Formula & Symmetry & Case & Method & Remark & Result \\
\hline
SiMe3Cl adsorbed on fluorinated monoclinic HfO2(-111), with 18.3 F per nm² & - & coverage 0.76 per nm², intact & r2SCAN+rVV10 & the surface is metastable, as it has a lower form; a bond of the surface opens & energy cost of deforming the surface to its adsorbed geometry 1.07 eV; adsorbate preparation energy 0.20 eV; E_int between the deformed adsorbate and surface -1.96 eV; E_ads,nl (nonlocal dispersion part of the adsorption energy) -0.27 eV \\
dried amorphous SiO₂ surface with strained, exposed Si and a free OH density of 1.4 nm⁻² & - & C atom (bonded to 2 H and 2 C; C-C 1.52 Å) of intact adsorbed BuPO3H2, coverage 0.69 per nm² & HSE06 ΔSCF on r2SCAN+rVV10 geometries & not checked against measurements; one small patch, and a learned potential made the glass; the surface is metastable, as it has a lower form; at best metastable, as a reacted form is lower & core-level C 1s binding-energy shift (relative to C bonded to 2 H and 2 C in gaseous BuPO3H2, 1.52 and 1.52 Å from its heavy neighbours) 0.47 eV \\
hexagonal GaN & - & Sb dopant on a N site (SbN), net spin 1 μB at charge +3 and 2 μB at charge +2 & HISS & the spin is unsure; a lower electronic state was found; one vibration describes it poorly; such values missed their lab check & Huang–Rhys factor for lattice relaxation after the charge-state change +2 → +3, evaluated in charge state +3 27; effective phonon energy at charge +3, +3/+2 configuration coordinate 30 meV; Huang–Rhys factor for lattice relaxation after the charge-state change +3 → +2, evaluated in charge state +2 67; effective phonon energy at charge +2, +3/+2 configuration coordinate 32 meV; PL band width W(0 K) for electron capture by the +3 state 0.43 eV \\
otherwise H-passivated Si(110) surface & - & reaction H2O(g) → OH* + H* (dissociative adsorption) at two top atoms that surface each other across a trough (bare Si and bare Si), 1.25 nm² cell & r2SCAN+rVV10 & - & ZPE contribution to the adsorption energy of the precursor state before reaction 0.03 eV; change in zero-point energy from the separated reactants to the product 0.01 eV \\
polar orthorhombic Hf₀.₅Zr₀.₅O₂ (space group 29) with a cation-site Si fraction of 6.25% & - & (001) film at -3% biaxial strain, one quasi-random Hf15Zr15Si2O64 cell, lowest unconstrained path found for polarization reversal in 32 formula units & r2SCAN+rVV10 & - & transition-state volume per cation 32.18 Å³; calculated electronic band gap (at the transition state) 4.3 eV \\
Σ75 (7-51)[11-2] symmetric tilt grain boundary in fcc Cu & - & - & RPBE & not checked against measurements & work of separation of the interface 2.19 J/m^2 \\
the gas-phase dissociative ionization e⁻ + SiMe(NH2)3 → SiMe(NH2)2⁺ + NH2 + 2 e⁻ & - & - & CCSD(T)//ωB97X-D3(BJ) & not checked against measurements & Eth (thermochemical, 0 K) 10.22 eV \\
low-density amorphous InGaZnO₄ (5.53 g/cm³) & - & O atom (bonded to 2 Ga and 1 Zn; 2.86 Å from the defect) at an O vacancy holding one H (charge +1; as H on metal; the missing O was bonded to 1 Ga and 2 Zn; nearest metals Ga at 1.7 Å, Zn at 1.8 Å, Zn at 2.4 Å, Zn at 3.3 Å and Zn at 3.4 Å) & HSE06 on r2SCAN geometries & such values missed their lab check; a learned potential made the glass & ¹⁷O quadrupolar coupling constant C_Q 5.72 MHz \\
α-Al₂O₃ & - & O-site vacancy (VO), charge +1, spin 1/2, about C2 symmetry, nucleus: O with 4 Al at 1.83 to 2.02 Å, 3.48 Å from the atom with the most spin, mean of 2 alike & HSE06 & - & l = 1 component of the spin population in the atom's PAW sphere 0.010 electrons \\
β-SiC & - & Fe dopant on a Si site (FeSi), charge +1, 1 unpaired electron, no free-carrier scattering, 1e20 defects/cm³ & HSE06 (partly with r2SCAN force constants) + T-matrix and Boltzmann transport & the same calculation in r2SCAN missed its lab check on dopants that give free carriers; the defect's scattering is probably a little low; leaves out scattering by the defect's spin or reorientation; may not be converged in the phonon mesh; from a small supercell, whose images affect the defect strongly & κL at 200 K 413 W m⁻¹ K⁻¹; κL at 400 K 207 W m⁻¹ K⁻¹; κL at 600 K 144 W m⁻¹ K⁻¹ \\
L12 Al₃Zr & Pm3̄m & - & RPBE & not checked against measurements & ρ₀λ figure of merit in the constant-mean-free-path approximation 9.71 ×10⁻¹⁶ Ω m² \\
elementary step CHC* + O* → C2* + OH* on Ir(111) & - & - & harmonic transition-state theory on optB88-vdW//rev-vdW-DF2 & the same calculation in rev-vdW-DF2 missed its lab check on barriers & log₁₀(k1/s⁻¹), forward step, per site with θ = 1 for each adsorbed reactant, T = 200 °C -3.0; log₁₀(k1/s⁻¹), forward step, per site with θ = 1 for each adsorbed reactant, T = 300 °C -0.2; log₁₀(k1/s⁻¹), forward step, per site with θ = 1 for each adsorbed reactant, T = 400 °C 1.8; 300 °C reverse rate constant per site at unit coverages, log10(k/s⁻¹) 8.3 \\